DFT results

* tetragonal Ca2PdZn7 intermetallic (P-4m2, No. 115): DFT (r2SCAN) volume per atom 18.4 A^3/atom
* tetragonal gadolinium oxytelluride (Gd2O2Te) (I4/mmm, No. 139): r2SCAN shifted to the HSE06 gap n(E ⊥ c) at 589 nm 2.88, refractive index for 589 nm light polarised parallel to the c-axis 2.54
* K2MnBr2F2 (I4/mmm): r2SCAN+U mean Bader charge on potassium atoms 0.85 e, mean Bader charge on manganese atoms 1.54 e, mean Bader charge on bromine atoms -0.76 e, mean Bader charge on fluorine atoms -0.86 e
* tetragonal SrEuCl2F2 (P4mm, No. 99): DFT (r2SCAN) on-site magnetic moment m_Eu 6.77 μ_B
* Nb5Fe4Si4 (I4/m): DFT (r2SCAN) C16 2.3 GPa
* Ir3Pd (I4/mmm): DFT (r2SCAN) interband imaginary permittivity ε″ at 0.5 eV 154, interband imaginary permittivity ε″ at 0.75 eV 131, interband imaginary permittivity ε″ at 1 eV 122, interband imaginary permittivity ε″ at 1.25 eV 80, interband imaginary permittivity ε″ at 1.5 eV 54, interband imaginary permittivity ε″ at 2 eV 34
* monoclinic lithium cobalt chromium sulfide Li2CoCrS4 (C2/m, No. 12): DFT (r2SCAN) convex hull distance ΔE_hull 23 meV/atom, cohesive energy Ec 3.97 eV per atom, density 3.50 g/cc
* orthorhombic silver gold phosphide AgAuP4 (Cmmm, No. 65): DFT (r2SCAN) volume per atom 19.6 A^3/atom
* rhombohedral cesium copper iridium fluoride Cs2Cu3IrF12 (R-3m, No. 166): r2SCAN+U occupation n_5p per Cs atom 6.0, Cs 5p-band center vs. VBM (occupied states) -7.01 eV, occupation n_3d per Cu atom 9.1, Cu 3d-band center vs. VBM (occupied states) -3.90 eV, occupation n_5d per Ir atom 6.4, Ir 5d-band center vs. VBM (occupied states) -3.31 eV
* orthorhombic NbCuGaAl intermetallic (Pmmm, No. 47): DFT (r2SCAN) absorptive part ε2 of the interband dielectric function averaged from 800 to 2500 nm 13
* NiTi4(PO4)6 (R-3): hybrid DFT (HSE06) maximum absolute site-projected moment within Ni spheres 1.77 μ_B
* cubic UPdCu4 intermetallic (F-43m, No. 216): DFT (r2SCAN) largest on-site spin moment (sphere-integrated) 2.11 μ_B